Calculations on La(Y) in cubic yttrium sesquioxide (space group Ia-3) (on the 8a site with 6 O neighbours at a mean 2.28 Å, with the pure elements as reservoirs) with hybrid DFT (HSE06) (remark: a hybrid suits this metal reservoir poorly; not checked against measurements) yield a formation energy with Fermi level in mid gap of 0.77 eV, a most stable charge with Fermi level in mid gap of 0.00 e, a formation energy with Fermi level at valence band top (charge 0) of 0.77 eV and a formation energy with Fermi level at valence band top (charge -1) of 6.11 eV.
Calculations on the gas-phase reaction Si(CH3)3(N(CH3)2) + cyclo[NHSiH2NHSiH2] → Si(CH3)3(NHSiH2NHSiH2N(CH3)2) (second reactant: a molecular model of a silazane ring of two Si; surface modeled: silicon nitride) with r²SCAN-D4//ωB97X-D3(BJ) (remark: not checked against measurements; a structure keeps a stray imaginary mode) yield an activation enthalpy at 298 K (from separated reactants, singlet path) of 40.9 kJ/mol.